{"formula": "Mo at the Σ3 (112) symmetric tilt boundary with a [1-10] tilt axis in fcc copper", "case": "substitutional at Cu site, 1.6 solute atoms/nm²", "xc": "PBEsol + Landauer transport", "remark": "the same calculation in r2SCAN missed its lab check on pure metals' clean boundaries; what a magnetic solute adds depends strongly on the functional; the functionals differ on the solute's moment; may not be converged; its magnetic state is unsure", "specific resistance, ↑ spin channel only [fΩ m²]": 1.31, "spin-down channel area-specific resistance [fΩ m²]": 1.31}
{"formula": "excess bromine atom in a-W2N", "case": "energetically preferred site at half saturation, equilibrated with an ideal Br2 gas reservoir, averaged over cells", "xc": "PBEsol on rescaled r²SCAN geometries", "remark": "not checked against measurements; the glass itself settled at a site, which makes this unsure; a most stable site has a host atom moved to another place, and a lower one may have been missed; a site's energy may be too low, if the glass itself settled; a learned potential made the glass", "log₁₀ P (gas pressure P in bar) at 25 °C": 32.8, "log₁₀ P (gas pressure P in bar) at 100 °C": 28.1, "log₁₀ P (gas pressure P in bar) at 400 °C": 19.7}
{"formula": "amorphous In-Ga-Zn oxide (In:Ga:Zn = 3:1:2)", "case": "In atom (bonded to 6 O; 2.61 Å from the defect) at interstitial H (charge -1; as a hydroxyl; nearest metals Ga at 2.4 Å, Ga at 2.5 Å, In at 2.6 Å, In at 2.7 Å and Zn at 3.2 Å)", "xc": "r2SCAN meta-GGA", "remark": "such values missed their lab check, which had only other elements; a learned potential made the glass; it may ionize in a larger cell; metals trap two of the electrons, and in HSE06 such forms are almost never as stable as charge +1", "¹¹⁵In nuclear quadrupole coupling constant (C_Q) [MHz]": -221, "quadrupolar asymmetry parameter ηQ": 0.72}
{"formula": "theta-alumina", "case": "missing Al atom paired with a substitutional N impurity at the O site (V_Al–N_O), charge -3, spin 1/2, on the Al site with 4 O at a mean 1.77 Å and the O site with 3 Al at a mean 1.83 Å, about Cs symmetry, nucleus: Al with 6 O at 1.84 to 1.97 Å, part of the defect, 3.87 Å from the atom with the most spin", "xc": "HSE06 hybrid DFT", "²⁷Al CQ [MHz]": 5.13, "electric field gradient asymmetry parameter": 0.70, "site spin magnetisation (Voronoi-cell integration) [electrons]": 0.000}